Task: estimate the DFT (r2SCAN) result for TlWAsO6 [Ima2].
Answer: nearest neighbours (W–O) 1.78 Å, nearest neighbours (As–O) 1.82 Å and nearest neighbours (Tl–O) 2.78 Å